{"formula": "c-diindium trioxide", "case": "substitutional copper impurity at the indium site, charge -1, spin 1/2, on the In site with 6 O at a mean 2.19 Å, about C2 symmetry, nucleus: In with 6 O at 2.11 to 2.22 Å, 3.4 Å from the atom with the most spin, mean of 2 alike", "xc": "HSE06", "remark": "the isotropic part lacks core polarization", "isotropic ¹¹⁵In hyperfine coupling a [MHz]": -10.3, "axial ¹¹⁵In hyperfine coupling b (A∥ = a + 2b) [MHz]": 0.32}
{"formula": "monoclinic indium gallium zinc oxide", "sg": "P2/m, #10", "case": "complex of a gallium antisite on the zinc site and a vacancy on the indium sublattice, Ga and Zn ordered in rows, charge -1, spin 1/2, on the In site with 6 O at a mean 2.19 Å, about Cs symmetry, nucleus: In with 6 O at 2.11 to 2.29 Å, 3.97 Å from the atom with the most spin, mean of 2 alike", "xc": "PBEsol on HSE06 geometries", "remark": "the isotropic part lacks core polarization", "isotropic ¹¹⁵In hyperfine coupling a [MHz]": -13.8, "axial ¹¹⁵In hyperfine coupling b (A∥ = a + 2b) [MHz]": 0.17}